{"formula": "Mo1 V4 W5", "sg": "C2/m, #12", "xc": "r2SCAN", "nearest neighbours (V–W) [Å]": 2.63, "nearest neighbours (W–Mo) [Å]": 2.66}
{"formula": "C1 Mg2 Sc1 Sn1", "sg": "P4/mmm, #123", "xc": "r2SCAN", "mean Bader basin volume (Sc) [Å³]": 11.5, "mean Bader basin volume (Mg) [Å³]": 6.0, "mean Bader basin volume (Sn) [Å³]": 42.7, "mean Bader basin volume (C) [Å³]": 22.7}